## TiTa5Ge3 (R3), (0001) biaxial strain, ε = +0.8%
HISS results
N(E) within ~0.2 eV of EF: 0.323 states/eV per atom
strain energy: 1.015 meV/atom
average in-plane normal stress (+ tensile, − compressive): 1.230 GPa